DFT results

Formula	System	Theory	Nearest-neighbor Co-Al distance (shortest) [Å]	Nearest-neighbor Co-Sc distance (shortest) [Å]	Change in grain boundary normal expansion with respect to the clean boundary [Å]
Co on the Sc site at the Σ5 (310)[001] symmetric tilt grain boundary of L1_2 Al3Sc	number of solute atoms per unit GB area = 1.89 nm⁻²	DFT (r2SCAN)	2.31	2.54	-0.11